{"compound": "gas-phase dissociation TiF4(NHMe2) → TiF4 + HNMe2", "method": "PBE0-D3(BJ)//ωB97X-D3(BJ)", "remark": "not checked against measurements", "BDE(0 K) [eV]": 0.91}
{"compound": "amorphous Si3N4 with 4.3 NH2 and 4.3 NH per nm²", "system": "tris(dimethylamino)(methyl)silane adsorbed, 1.16 nm² cell", "method": "transition-state theory on HSE06-D3(BJ)//r2SCAN+rVV10", "remark": "not checked against measurements; one patch of a glass that a learned potential made; the slab has a lower form", "Arrhenius E_des for intact molecular desorption at 250 °C [eV]": 0.77, "log10 of the molecular desorption rate constant in s⁻¹ at 150 °C": 9.2, "log10 of the molecular desorption rate constant in s⁻¹ at 250 °C": 11.0, "log10 of the molecular desorption rate constant in s⁻¹ at 350 °C": 12.2, "log10 of the molecular desorption rate constant in s⁻¹ at 450 °C": 13.0}
{"compound": "amorphous TiO₂ with 4.1×10¹⁴ OH/cm²", "system": "reaction O-H* + Hf(MeCp)2Me(OMe) → O-Hf(MeCp)2Me* + MeOH (Hf(MeCp)2Me(OMe) = methoxo(methyl)bis(methylcyclopentadienyl)hafnium), A = 1.46 nm² per cell", "method": "ωB97M-V//r2SCAN+rVV10", "remark": "r2SCAN+rVV10 missed its lab check on barriers; one patch of a glass that a learned potential made", "barrier height measured from the adsorbed state [eV]": 0.65, "saddle-point energy relative to the isolated reactants [eV]": -1.10}
{"compound": "gas-phase conversion of MoOF₄ to MoOF₃I via protonolysis by HI with release of HF", "method": "ωB97X-D3(BJ)", "ΔrS(298 K, 1 bar) [J/(mol K)]": 9.7, "ΔZPVE from reactants to products [kJ/mol]": 5.5}
{"compound": "Ta2Si", "space_group": "I4/mcm", "system": "stoichiometric crystal", "method": "PBEsol + transition-state theory with r2SCAN vibrations", "remark": "the same calculation in r2SCAN missed its lab check on diffusion in compounds; a lower path may exist", "Arrhenius activation energy of the c-axis mass-transport diffusion coefficient of Si (not the tracer coefficient) at 300 °C [eV]": 3.90, "log10 D_Si (cm²/s) at 100 °C, ∥ c, net transport, not tracer": -53.0, "log10 D_Si (cm²/s) at 300 °C, ∥ c, net transport, not tracer": -34.6, "log10 D_Si (cm²/s) at 400 °C, ∥ c, net transport, not tracer": -29.5}
{"compound": "α-AlF₃(011̄2) with a single AlF₃ ad-unit", "system": "ligand transfer F* + AlCl(CH3)2 → CH3* + AlFCl(CH3), which hands CH3 to the added Al atom (originally bonded to 5 F; already with 2 CH3 in place of as many F), surface area of 1.92 nm² per cell", "method": "r2SCAN+rVV10", "atomic charge of the reacting F atom at the transition state from Bader analysis [e]": -0.91, "atomic charge of the reacting C atom at the transition state from Bader analysis [e]": -1.00}
{"compound": "dissociation of MoO₂(NH₃)Cl* into MoO₂Cl* and NH₃* on Mo/N-terminated β-Mo₂N(001)", "method": "r2SCAN+rVV10//rev-vdW-DF2", "remark": "the same calculation in rev-vdW-DF2 missed its lab check; DFT didn't follow the whole path", "Ea from the adsorbed reactant [eV]": 0.12}
{"compound": "gaseous LaHCl2", "system": "name: dichlorohydridolanthanum", "method": "ωB97M-V//ωB97X-D3(BJ)", "proportion of H 1s character in the vertically ionised molecular orbital [%]": 64, "proportion of La 5d character in the vertically ionised molecular orbital [%]": 16, "proportion of La 6s character in the vertically ionised molecular orbital [%]": 8, "proportion of Cl 3p character in the vertically ionised molecular orbital [%]": 6, "contribution from outside the free atoms' occupied shells to the orbital emptied by vertical ionisation [%]": 4, "RMS radius of the orbital vacated by vertical ionization [Å]": 1.5}
{"compound": "hexagonal Zr", "space_group": "P6₃/mmc, No. 194", "system": "I2 stacking fault on (0001), normal strain of +3% across the plane (positive = tensile), σ⊥ held at the resulting value and its work included", "method": "r²SCAN", "remark": "rough", "excess volume per unit fault area, ΔV/A [Å]": 0.06}
{"compound": "low-density amorphous InGaZnO₄ (5.53 g/cm³)", "system": "Zn atom (bonded to 4 O at 1.93 to 2.05 Å), melt-quench model no. 5, without defects", "method": "HSE06 on r2SCAN geometries", "remark": "such values missed their lab check; a learned potential made the glass", "nuclear quadrupole coupling constant C_Q of ⁶⁷Zn [MHz]": 19.8}
{"compound": "a bilayer of WSSe (Se-W-S from the bottom) on WSSe (S-W-Se from the bottom) sliding from AbA BcB to AbA CaC stacking", "system": "sites lettered from the bottom, anions in capitals", "method": "HSE06-D3(BJ) on r2SCAN+rVV10 geometries", "remark": "not checked against measurements", "change in the electrostatic potential step (top vacuum minus bottom vacuum) [mV]": 66.3, "switchable 2D polarization (half the absolute change in out-of-plane dipole moment per unit area) [pC/m]": 0.294}
{"compound": "bare α-Al2O3(0001)", "system": "N atom (in C2H6N; bonded to 2 C, and to Al of the surface) of the adsorbed product of the step SiMe3(NMe2) → SiMe3* + NMe2*, coverage 0.73 per nm²", "method": "HSE06 ΔSCF on r2SCAN+rVV10 geometries", "remark": "its lab check passed, but had no case like this; the product may have lower forms", "N 1s core-electron binding energy (CEBE) from the adsorbate-free substrate's vacuum level on a scale anchored to one measured line [eV]": 401.35}
{"compound": "amorphous oxide with a metal composition of In:Ga:Zn = 1:1:2", "system": "In atom (bonded to 6 O; 3.24 Å from the defect) at an O vacancy holding one H (charge -1; as H on metal; the missing O was bonded to 1 Ga and 2 Zn; nearest metals Zn at 1.6 Å, Zn at 1.9 Å, Ga at 2.0 Å, Zn at 2.9 Å and Ga at 3.3 Å)", "method": "HSE06 on r2SCAN geometries", "remark": "such values missed their lab check, which had only other elements; a learned potential made the glass; it may ionize in a larger cell; metals trap two of the electrons, and in HSE06 such forms are almost never as stable as charge +1", "¹¹⁵In quadrupolar coupling constant C_Q [MHz]": 201}
{"compound": "anatase polymorph of TiO₂ with substitution of 1 Ti by Ca and 2 O by F in every 8 formula units", "system": "stress-free P4̄2m cell, most stable atomic arrangement found", "method": "r2SCAN+rVV10", "remark": "not checked against measurements", "fraction of O character at the top of the valence band": 0.92, "fraction of F character at the top of the valence band": 0.05, "fractional contribution of titanium to the conduction band edge": 0.98}
{"compound": "bare W(110)", "system": "reaction Hf(NMe2)4 → C8H23HfN4* + H* (by C-H scission; Hf(NMe2)4 = tetrakis(dimethylamido)hafnium) at a full inhibitor layer of diethyl sulfide (bound by Et2S → C2H5S* + C2H5*; 2.7 per nm²), 1.48 nm² cell", "method": "optB88-vdW//r2SCAN+rVV10", "remark": "not checked against measurements; the inhibitors move aside, over an unknown barrier", "saddle-point energy relative to the isolated reactants [eV]": 0.68, "barrier height measured from the adsorbed state [eV]": 1.61, "ΔETS, inhibited minus uninhibited surface, each at its best site [eV]": 3.60, "energy of the adsorbed products relative to the separated reactants [eV]": -0.02}
{"compound": "amorphous oxide with a metal composition of In:Ga:Zn = 4:2:3", "system": "In atom (bonded to 5 O at 2.04 to 2.23 Å), melt-quench model no. 5, without defects", "method": "LAK on r2SCAN geometries", "remark": "such values missed their lab check, which had only other elements; a learned potential made the glass", "¹¹⁵In quadrupolar coupling constant C_Q [MHz]": 169}
{"compound": "pair of neutral B and Sr atoms in vacuum", "system": "lowest-energy electronic solution found, head-on encounter, energy as ECM", "method": "scalar-relativistic r2SCAN", "remark": "not checked against measurements", "closest-approach distance at 1 eV [Å]": 1.825, "closest-approach distance at 3 eV [Å]": 1.644, "closest-approach distance at 10 eV [Å]": 1.346, "closest-approach distance at 30 eV [Å]": 1.082, "closest-approach distance at 100 eV [Å]": 0.815, "closest-approach distance at 300 eV [Å]": 0.575}
{"compound": "bare Cu(111)", "system": "phenylphosphonic acid adsorbed, 0.88 nm² cell", "method": "transition-state theory on r2SCAN+rVV10", "Arrhenius E_des for intact molecular desorption at 250 °C [eV]": 1.37, "base-10 logarithm of the Arrhenius A factor for non-dissociative desorption in s⁻¹ at 250 °C": 18.0, "log10 of the molecular desorption rate constant in s⁻¹ at 150 °C": 1.6, "log10 of the molecular desorption rate constant in s⁻¹ at 250 °C": 4.8, "log10 of the molecular desorption rate constant in s⁻¹ at 350 °C": 6.9, "log10 of the molecular desorption rate constant in s⁻¹ at 450 °C": 8.4}
{"compound": "amorphous oxide with a metal composition of In:Ga:Zn = 2:2:1", "system": "In atom (bonded to 6 O at 2.10 to 2.55 Å), melt-quench model no. 7, without defects", "method": "LAK on r2SCAN geometries", "remark": "such values missed their lab check, which had only other elements; a learned potential made the glass; the sign means little, as η is near 1", "¹¹⁵In quadrupolar coupling constant C_Q [MHz]": -148}
{"compound": "gas-phase reaction Pd(hfac)2 + H2 → PdH(hfac) + Hhfac", "system": "hfac: hexafluoroacetylacetonato", "method": "PBE0-D3(BJ)", "remark": "not checked against measurements", "enthalpy of reaction at 298 K [kJ/mol]": 138.6, "ΔS_rxn at 298 K and 1 bar [J/(mol K)]": 107}
{"compound": "tetragonal TiAl₃", "space_group": "I4/mmm, No. 139", "system": "point defect W_Al, most favorable crystallographically distinct site", "method": "PBEsol on r2SCAN geometries", "remark": "not checked against measurements", "heat of solution of tungsten (references: bulk W and bulk Al) [eV]": 1.27}
{"compound": "C54 TiSi₂", "system": "Ta–vacancy pair moving on the Ti sublattice, path: the lowest for long-range travel", "method": "RPBE", "remark": "not checked against measurements", "activation barrier for hopping [eV]": 4.64}
{"compound": "a 4-layer stack of WSe2 in AbA CaC AbA BaB stacking", "system": "sites lettered from the bottom, anions in capitals", "method": "HSE06 on r2SCAN+rVV10 geometries", "remark": "not checked against measurements", "proportion of the conduction-band-edge state localised in layer 1 from the bottom [%]": 13, "proportion of the conduction-band-edge state localised in layer 2 from the bottom [%]": 38, "proportion of the conduction-band-edge state localised in layer 3 from the bottom [%]": 34, "proportion of the conduction-band-edge state localised in layer 4 from the bottom [%]": 15}
{"compound": "clean TiN (100) facet", "system": "reaction MoO2Cl2 → MoO2Cl* + Cl* at a full inhibitor layer of pyridine (bound by pyridine → C5H4N* + ½ H2; 4.5 per nm²), at a gas pressure of 10 Pa, in a 1.78 nm² simulation cell", "method": "transition-state theory on r2SCAN+rVV10", "remark": "not checked against measurements; from a constrained structure, not a true saddle; the top may be a constrained point on the way into the layer; with estimated vibrations", "common logarithm of the rate coefficient for the reverse process (per second) at 400 °C": 3.6}